hafnon (HfSiO4), vanadium on the silicon site by r2SCAN → V local moment for q = -2 (PAW sphere) 2.39 Bohr magnetons
α-cristobalite SiO2(101) slab with single (Q3) silanols at a coverage of 4.9 nm⁻², I atom (bonded to B; one of 3 alike) of intact adsorbed BI3, surface coverage 0.61 nm⁻² by r2SCAN+rVV10 → I–B bond length 2.22 Å, height above the topmost non-hydrogen atom of the adsorbate-free surface 1.7 Å
single Mn atom adsorbed on clean InAs(110) by r2SCAN+rVV10 (remark: this method missed its lab check on barriers; the search for paths was incomplete; a lower site may have been missed; the adatom is metastable, as it's lower once it enters or rearranges the surface; it may sink or react before it hops) → hopping barrier along the easiest diffusion direction 0.421 eV, hopping barrier in the direction with the second-lowest diffusion barrier 1.099 eV
amorphous phase of In-Ga-Zn-O with 2:1:2 cation stoichiometry, H atom (of a hydroxyl; nearest O at 0.985 and 1.80 Å; its O has Zn at 1.93 Å (which has 4 O), Zn at 1.96 Å (4 O)) at interstitial H (charge -1; as a hydroxyl; nearest metals Zn at 2.4 Å, In at 2.5 Å, Zn at 2.6 Å, Zn at 3.0 Å and In at 3.0 Å) by LAK on r2SCAN geometries (remark: such values missed their lab check, which had only other elements; a learned potential made the glass; it may ionize in a larger cell; metals trap two of the electrons, and in HSE06 such forms are almost never as stable as charge +1; includes a lasting rearrangement of the glass) → quadrupolar coupling C_Q(²H) 0.231 MHz, asymmetry η_Q of the quadrupole coupling tensor 0.07